| compound | symmetry | method | result |
|---|---|---|---|
| Cs3RbCl4 | Im-3m | MACE-MPA-0 (machine-learned potential) | G_H 8.64 GPa; Young's modulus (Voigt–Reuss–Hill average) 22.18 GPa; maximum zone-centre phonon frequency ω_max of the modelled cell 119.5 cm⁻¹; energy of mixing ΔE_mix (reference states: RbCl and CsCl, both in space group Pm-3m) 6.110 meV atom⁻¹; Poisson's ratio (Hill) 0.284; speed of sound (longitudinal, polycrystalline) 2.813 km s⁻¹ |
| Li2TaNbO6 | R3 | GGA-PBEsol | G_H 76.83 GPa; Young's modulus (Voigt–Reuss–Hill average) 190.2 GPa; energy of mixing ΔE_mix (reference states: LiTaO3 and LiNbO3, both in space group R3c) 1.660 meV atom⁻¹; Poisson's ratio (Hill) 0.238; speed of sound (longitudinal, polycrystalline) 6.070 km s⁻¹; aggregate shear-wave velocity V_S 3.559 km s⁻¹ |
| zinc blende cadmium monoxide | - | GGA-PBEsol | G_H 15.19 GPa; Young's modulus (Voigt–Reuss–Hill average) 43.48 GPa; elastic stiffness constant C11 112.9 GPa; elastic stiffness constant C12 101.1 GPa; elastic stiffness constant C44 28.07 GPa; Poisson's ratio (Hill) 0.431 |
| Ta2NbN3 | P-6 | PET-OMat-S (machine-learned potential) | G_H 174.6 GPa; Young's modulus (Voigt–Reuss–Hill average) 438.4 GPa; elastic stiffness constant C11 501.8 GPa; elastic stiffness constant C12 214.4 GPa; elastic stiffness constant C13 160.2 GPa; elastic stiffness constant C33 622.6 GPa |